Computed values

## Ta3NbN4 [No. 25]
SCAN results
remark: doubtful: it includes the strain energy of another functional's geometry
ΔH_f: -1.28 eV/atom